Simulation summary

Cr4Rh2Ir3 in C2/m; r2SCAN meta-GGA; g(E$_{F}$): 0.86 per eV per atom
tetragonal PdTiHf in I4mm; r2SCAN meta-GGA; g(E$_{F}$): 0.58 per eV per atom
monoclinic Nb$_{2}$ZrCa$_{3}$N$_{6}$ in C2/m; r2SCAN meta-GGA; g(E$_{F}$): 0.31 per eV per atom
orthorhombic Zn$_{5}$Au$_{7}$La in Imm2; r2SCAN meta-GGA; g(E$_{F}$): 0.34 per eV per atom
triclinic Sc$_{5}$P$_{2}$ in P$\bar{1}$; r2SCAN meta-GGA; g(E$_{F}$): 0.72 per eV per atom
tetragonal Ga$_{2}$ZnNb in P4/mmm; r2SCAN meta-GGA; g(E$_{F}$): 0.41 per eV per atom
orthorhombic Ga$_{2}$SrGe$_{2}$ in Pnma; r2SCAN meta-GGA; g(E$_{F}$): 0.13 per eV per atom
monoclinic Ni$_{6}$FeMo$_{2}$ in C2/m; r2SCAN meta-GGA; g(E$_{F}$): 1.05 per eV per atom
orthorhombic SnNiAs in Pmn2$_{1}$; r2SCAN meta-GGA; g(E$_{F}$): 0.28 per eV per atom
hexagonal yttrium monoselenide (YSe) in P6$_{3}$/mmc; r2SCAN meta-GGA; g(E$_{F}$): 0.29 per eV per atom
cubic GaInAg in F$\bar{4}$3m; r2SCAN meta-GGA; g(E$_{F}$): 0.33 per eV per atom
monoclinic Zn$_{4}$Mg$_{2}$Ba$_{3}$ in C2/m; r2SCAN meta-GGA; g(E$_{F}$): 0.68 per eV per atom